{"compound": "InGaTeSe", "space_group": "Ima2, orthorhombic", "method": "DFT (PBEsol)", "remark": "doubtful: the cell and its end members may not have kept one structure", "enthalpy of mixing ΔH_mix from the I4/mcm end members InGaSe2 and InGaTe2 [meV per atom]": 10.38}